Compound, Symmetry, Case, Theory, Result
RuPtNi2Si4, Pm, -, PBEsol, mass density 8.375 g/cm^3; nearest-neighbor distance averaged over all atoms 2.332 Å; lattice parameter along the a axis 5.467 Å; unit cell dimension b 3.167 Å; cell parameter along the c axis 6.021 Å; cell angle beta (conventional cell) 90.10 deg
MoSe2, -, "free-standing 2D crystal, bilayer, 180° twist, Se above a hollow site", HSE06, calculated band-gap energy 1.7 eV